Calculated properties

Within r2SCAN+rVV10, the etch step (*Si)2(*SiH)Si• + NF3(g) → (*Si)2(*SiH)SiF + NF2(g) (the dangling bond taking F from NF3) on Si(100)-(2×1), with one H on each dimer atom (1.18 nm² cell) (remark: not checked against measurements) is found to have an adsorption energy before reaction (negative if bound) of -0.17 eV, a reaction energy (from the separated reactants to the separated products) of -3.25 eV, a reaction energy (from the separated reactants to the adsorbed products, before desorption) of -3.43 eV and a desorption energy of the gaseous product of 0.18 eV.

The reaction O-H* + SbBr3 → O-SbBr2* + HBr (first ligand exchange) on α-cristobalite SiO2(101) with single silanols (one OH per surface Si) at 4.9 per nm² (1.63 nm² simulation cell) was studied in r2SCAN+rVV10 (remark: not checked against measurements), where its adsorption energy before reaction (negative if bound) equals -0.70 eV, its reaction energy (from the separated reactants to the separated products) equals 0.36 eV, its reaction energy (from the separated reactants to the separated products, at the best site found) equals 0.12 eV, its reaction energy (from the separated reactants to the adsorbed products, before desorption) equals -0.21 eV and its desorption energy of the gaseous product equals 0.57 eV.

The reaction O-SnMe3* + H2O → O-SnMe2(OH)* + CH4 (co-reactant's ligand exchange; following O-H* + SnMe4 → O-SnMe3* + CH4; the grafted Sn is bonded to one O of the surface) on hydroxylated β-Ga2O3(010), with 5.8 terminal OH and 5.8 bridging OH per nm² (1.37 nm² cell) was studied in HSE06-D3(BJ)//r2SCAN+rVV10 (remark: not checked against measurements), where its adsorption energy before reaction (negative if bound) equals -0.85 eV, its reaction energy (from the separated reactants to the separated products) equals -0.87 eV, its reaction energy (from the separated reactants to the separated products, at the best site found) equals -0.92 eV, its reaction energy (from the separated reactants to the adsorbed products, before desorption) equals -1.04 eV and its desorption energy of the gaseous product equals 0.18 eV.

The reaction O-AlMe(OiPr)* + H2O → O-Al(OH)(OiPr)* + CH4 (co-reactant's ligand exchange; following O-H* + AlMe2(OiPr) → O-AlMe(OiPr)* + CH4; the grafted Al is bonded to two O and one OH of the surface) on hydroxylated monoclinic HfO2(001) surface bearing 7.6 bridging OH per nm² (computational cell spanning 1.06 nm^2) was studied in RPBE//r2SCAN+rVV10 (remark: not checked against measurements), where its adsorption energy before reaction (negative if bound) equals -0.32 eV, its reaction energy (from the separated reactants to the separated products) equals -1.53 eV, its reaction energy (from the separated reactants to the adsorbed products, before desorption) equals -1.38 eV and its desorption energy of the gaseous product equals -0.15 eV.

The reaction N-SiH2(NHtBu)* + H → N-SiH2* + tBuNH2 (ligand's removal by a hydrogen atom; following N-H* + SiH2(NHtBu)2 → N-SiH2(NHtBu)* + tBuNH2; the grafted Si is bonded to one NH of the surface) on β-Si3N4(0001) surface with 6.0 NH2/nm² and 6.0 NH/nm² (computational cell spanning 1.50 nm^2) was studied in r2SCAN+rVV10 (remark: not checked against measurements; no other adsorption site was searched), where its adsorption energy before reaction (negative if bound) equals -0.14 eV.

Within r2SCAN+rVV10, the reaction O-SnCl3* + H2O → O-SnCl2(OH)* + HCl (co-reactant's ligand exchange; following O-H* + SnCl4 → O-SnCl3* + HCl; the grafted Sn is bonded to one O and one OH of the surface) on hydroxylated rutile SnO2(110) with terminal OH at 4.7 nm⁻² and bridging OH at 4.7 nm⁻² (1.29 nm² simulation cell) (remark: not checked against measurements; sensitive to the slab's thickness) is found to have an adsorption energy before reaction (negative if bound) of -0.80 eV, a reaction energy (from the separated reactants to the separated products) of 0.51 eV, a reaction energy (from the separated reactants to the separated products, at the best site found) of 0.30 eV, a reaction energy (from the separated reactants to the adsorbed products, before desorption) of 0.11 eV and a desorption energy of the gaseous product of 0.40 eV.

The etch step (*Si)SiCl3 + Cl(g) → *Si• + SiCl4(g) (Cl• breaking the last Si-Si back bond; once the site has reacted with 2 Cl2) on 2×1-reconstructed Si0.5Ge0.5(100) surface, one Cl per dimer atom (starting bonds around one Si of the site, in Å: r(Si–Cl) = 2.05, 2.06 and 2.06, r(Si–Si) = 2.46, lateral cell area 1.22 nm²) was studied in HSE06-D3(BJ)//r2SCAN+rVV10 with a ωB97M-V cluster correction (remark: not checked against measurements; includes the strain of a crowded layer; one random arrangement of the alloy; without the halogen atom's spin-orbit coupling), where its adsorption energy before reaction (negative if bound) equals -0.28 eV.

Within HSE06-D3(BJ)//r2SCAN+rVV10, the reaction O-ZnMe* + H2O → O-Zn(OH)* + CH4 (co-reactant's ligand exchange; following O-H* + ZnMe2 → O-ZnMe* + CH4; the grafted Zn is bonded to one O and one OH of the surface) on hydroxylated wurtzite ZnO(0001) with 5.6×10¹⁴ cm⁻² bridging OH groups (1.08 nm² simulation cell) (remark: not checked against measurements; the polar slab has an unscreened field) is found to have an adsorption energy before reaction (negative if bound) of -1.15 eV, a reaction energy (from the separated reactants to the separated products) of -0.76 eV, a reaction energy (from the separated reactants to the adsorbed products, before desorption) of -0.91 eV and a desorption energy of the gaseous product of 0.15 eV.

Within r2SCAN+rVV10, the etch step *AsH + HF(g) → F (on 1 In) + *AsH-H (HF splitting its H-F bond; once the site has reacted with 1 HF) on adsorbate-free InAs(110) (lateral cell size: 1.57 nm²) (remark: not checked against measurements) is found to have an adsorption energy before reaction (negative if bound) of -1.20 eV.

Within RPBE//r2SCAN+rVV10, the reaction Ge2H6(g) + Cl* → GeH3* + GeH3Cl(g) (exchange with a surface group; the two bonds swap partners) at a surface Ge atom on Cl-covered Ge(110) (1.36 nm² cell) (remark: not checked against measurements; includes the strain of a crowded layer) is found to have an adsorption energy before reaction (negative if bound) of 0.14 eV and a reaction energy (from the separated reactants to the separated products, at the best site found) of -0.27 eV.

Within rev-vdW-DF2//r2SCAN+rVV10, the reaction AlMe3 → AlMe2* + Me* (dissociative adsorption) on bare GaN(10-10) (0.99 nm² cell) (remark: not checked against measurements) is found to have an adsorption energy before reaction (negative if bound) of -1.83 eV, a reaction energy (from the separated reactants to the product) of -2.62 eV and a reaction energy (from the separated reactants to the product, at the best site found) of -2.90 eV.

Within RPBE//r2SCAN+rVV10, the etch step *AlF2 + HF(g) → *AlF2-F + H (on 1 O), where F is shared with Al (HF splitting its H-F bond; once the site has reacted with 2 HF) on bare (1-102)-oriented α-Al2O3 surface (lateral cell size: 1.22 nm²) (remark: not checked against measurements) is found to have an adsorption energy before reaction (negative if bound) of -0.41 eV, a reaction energy (from the separated reactants to the product) of -1.11 eV and an energy of the same dissociation (from the separated reactants to its lowest product found, which may be bonded otherwise than in the equation) of -1.34 eV.

Within ωB97M-V//r2SCAN+rVV10, the reaction In(CH3)3(g) → In(CH3)2* + CH3* (dissociative adsorption; In(CH3)2 goes to the As atom and CH3 to the Ga atom) at two bonded surface atoms (bare Ga and bare As) on clean GaAs (110) facet (1.35 nm² simulation cell) (remark: not checked against measurements) is found to have an adsorption energy before reaction (negative if bound) of -1.11 eV and a reaction energy (from the separated reactants to the product) of -1.85 eV.

Within HSE06-D3(BJ)//r2SCAN+rVV10, the ligand transfer F* + SiHCl(CH3)2 → Cl* + SiHF(CH3)2, which hands Cl to a top Pb atom (originally bonded to 7 F) on (111) face of β-PbF2 (in-plane supercell area: 1.35 nm2) (remark: not checked against measurements) is found to have an adsorption energy before reaction (negative if bound) of -0.55 eV.

The ligand transfer F* + SOCl2 → Cl* + SOFCl, which hands Cl to a top Zr atom (originally bonded to 6 F) on (100) face of β-ZrF4 (in-plane supercell area: 1.54 nm2) was studied in ωB97M-V//r2SCAN+rVV10 (remark: not checked against measurements), where its adsorption energy before reaction (negative if bound) equals -1.20 eV, its reaction energy (from the separated reactants to the separated products) equals 0.11 eV, its reaction energy (from the separated reactants to the adsorbed products, before desorption) equals -0.28 eV and its desorption energy of the gaseous product equals 0.40 eV.

The etch step CH3F(g) → CH3 (on 1 Zr) + F (on 1 Zr) (CH3F breaking its C-F bond) on bare ZrN(100) (1.36 nm² cell) was studied in RPBE//r2SCAN+rVV10 (remark: not checked against measurements), where its adsorption energy before reaction (negative if bound) equals 0.01 eV and its reaction energy (from the separated reactants to the product) equals -2.69 eV.